According to SevenNet-0 (machine-learned potential), neutral H(i) in Sr2Ga3 [Cmcm] (50-atom cell, Sr-rich growth conditions) has a defect formation energy of -0.52 eV.
At the r²SCAN level, neutral V(Au) (site 2 of 3) in Au6Si [P4/mmm] (28-atom cell, Si-rich growth conditions) shows a defect formation energy of 0.41 eV.
According to PET-OMat-S (machine-learned potential), neutral Vac(C) (next to 6 Ta) in V2HfTa2C5 [R3m] (40-atom supercell, referenced to the pure elements) has a defect formation energy of 0.46 eV.
According to SevenNet-l3i5 (machine-learned potential), neutral Mg(Sc) in MgScPd4Sn2 [R-3m] (32-atom supercell, referenced to the pure elements) has a defect formation energy of 0.83 eV.
According to rev-vdW-DF2, neutral V(C) (next to 4 Mo and 2 W) in ordered W0.25Mo0.75C [Pmn21] (32-atom supercell, referenced to the pure elements) (remark: doubtful: it includes the strain energy of another functional's geometry) has a defect formation energy of 2.62 eV.
According to r2SCAN+SOC, neutral V(Ir) in Mo5RuIrAl [Pmm2] (32-atom supercell, referenced to the pure elements) (remark: doubtful: it includes the strain energy of another functional's geometry) has a defect formation energy of 4.00 eV.
At the r2SCAN+SOC level, neutral V(Bi) (next to 3 Au and 3 Cu) in AuCu3Sn2Bi2 [P3m1] (32-atom supercell, referenced to the pure elements) (remark: doubtful: it includes the strain energy of another functional's geometry) shows a defect formation energy of 0.82 eV.
According to r2SCAN+rVV10, neutral H(i) in BeCd4SSe4 [R3m] (40-atom supercell, referenced to the pure elements) has a defect formation energy of 2.22 eV.
At the rMS-RPBEl level, neutral V(Ba) in ordered Ba0.5Sr0.5Mg2 [F-43m] (24-atom supercell, referenced to the pure elements) (remark: doubtful: it includes the strain energy of another functional's geometry) shows a defect formation energy of 1.68 eV.
At the r2SCAN+D4 level, neutral H(i) in ordered In0.25Ga0.75P0.75As0.25 [Amm2] (32-atom supercell, referenced to the pure elements) shows a defect formation energy of 1.98 eV.
According to GGA-PBEsol, a neutral Pd-on-Mg antisite in MgPd2Ga [Fm-3m] (32-atom cell, from the pure elements) has a defect formation energy of 0.78 eV.
According to GGA-PBEsol, neutral V(S) (2-fold site) in MnBi2GeS6 [R3] (30-atom supercell, referenced to the pure elements) (remark: not the ground state) has a defect formation energy of 1.24 eV.
According to r²SCAN, neutral V(Ga) (site 3 of 3) in Ga6AlAs7 [Imm2] (28-atom supercell, referenced to the pure elements) has a defect formation energy of 3.85 eV.
According to r²SCAN, neutral V(Sc) in YScTe [P4/nmm] (24-atom supercell, referenced to the pure elements) has a defect formation energy of 0.12 eV.
According to WC, neutral Mo(i) in K2MoO3S [C2/m] (28-atom supercell, referenced to the pure elements) (remark: doubtful: it includes the strain energy of another functional's geometry) has a defect formation energy of 3.39 eV.
According to SevenNet-l3i5 (machine-learned potential), neutral H(i) in FeIr2 [P21/m] (24-atom cell, Ir-rich growth conditions) (remark: doubtful: it relaxed to a cell whose proportions differ from the given one's by over 8%) has a defect formation energy of 0.44 eV.